We ran rev-vdW-DF2 on the loss of one F atom from adsorbed IrF$_3$ to the Ir(100) surface, leaving IrF$_2$* and F* (remark: further bonds break past the saddle) and found that its iridium-fluorine distance in the activated complex (bond being broken) is 2.45 Å, its rigid-slab imaginary frequency at the first-order saddle point, given as a positive number is 180 1/cm, its net adsorbate charge at the transition state from Bader analysis is -0.85 e and its ΔZPE‡ (forward) is -0.04 eV.
We ran r2SCAN on HSE06 geometries on Ti on Hf's site next to interstitial H in HfO2 (space group Pca21) (charge -2, spin 1/2, about C1 symmetry, nucleus: Ti with 7 O at 2.08 to 2.47 Å, part of the defect and with the most spin) (remark: the electron may be partly the host's own) and found that its Voronoi spin population of the atom is 0.909 electrons.